crystal & case & theory & remark & log10 of the relative uptake rate on Mo(110) versus Si$_3$N$_4$ at 250 °C & log10 of the relative uptake rate on Mo(110) versus Si$_3$N$_4$ at 400 °C & log10 of the relative uptake rate on Mo(110) versus Si$_3$N$_4$ at 550 °C \\
\hline
bare Mo(110) surface versus an amorphous Si$_3$N$_4$ surface with 4.3 NH$_2$ per nm² and 4.3 NH per nm² & initial uptake of MoCl5 after the inhibitor 2,2,6,6-tetramethyl-3,5-heptanedione (enol) (100 Pa; a layer with a one-molecule gap in each cell wherever it stays), precursor pressure of 10 Pa & transition-state theory on r2SCAN+rVV10 (no better than guessing on published processes) & this method missed its lab check on sticking probabilities; first steps on ideal surfaces, not a film's selectivity; one patch of a glass that a learned potential made; the slab has a lower form; this approach missed its lab check on selectivity; uptake on Mo(110) may be too high; uptake on Si3N4 may be too high & 0.0 & 0.1 & 0.5 \\